formula & case & method & remark & lower limit of log10 of the uptake rate on Mo(110) over that on Si3N4 (150 °C) & lower limit of log10 of the uptake rate on Mo(110) over that on Si3N4 (250 °C) & lower limit of log10 of the uptake rate on Mo(110) over that on Si3N4 (350 °C) & upper limit of log10 of the uptake rate on Mo(110) over that on Si3N4 (150 °C) & upper limit of log10 of the uptake rate on Mo(110) over that on Si3N4 (250 °C) & upper limit of log10 of the uptake rate on Mo(110) over that on Si3N4 (350 °C) \\
\hline
clean Mo(110) vs. a-Si$_{3}$N$_{4}$ bearing 4.3 NH$_{2}$/nm² and 4.3 NH/nm² & initial uptake of bis(acetylacetonato)dioxomolybdenum after the inhibitor acetylacetone (enol) (100 Pa; a full layer wherever it stays), 10 Pa precursor partial pressure & transition-state theory on r²SCAN+rVV10 (no better than guessing on published processes) & this method missed its lab check on sticking probabilities; first steps on ideal surfaces, not a film's selectivity; one patch of a glass that a learned potential made; the limits are for a further step that takes 1 s or no time; the slab has a lower form; this approach missed its lab check on selectivity; uptake on Mo(110) is rough; uptake on Si3N4 may be too low & -12.7 & -13.3 & -13.6 & -10.2 & -8.2 & -6.8 \\